At the hybrid DFT (HSE06) level, O-vacancy defect near the interface of an amorphous Y2O3 film on amorphous SiO2 (5.3 Å deep in the a-Y2O3 layer measured from interface 1, bonded to 3 Y) (remark: one site in one model) shows a net spin polarization N↑ − N↓ in charge state 0 of 0.00 μB and a smallest Y-Y interatomic distance across the vacant site (charge state 0) of 3.53 angstrom.
According to hybrid DFT (HSE06), V_O defect in the interface region of Al2SiO5 on GaN(0001) (2.5 Å on the Al2SiO5 side of interface 2 (N-face GaN(000-1)/a-Al2SiO5), 1 Al + 1 Si coordinated site) (remark: one site in one model) has a net spin polarization N↑ − N↓ in charge state +2 of 0.00 μB and a shortest Si-Al distance across the vacancy in charge state +2 of 3.37 angstrom.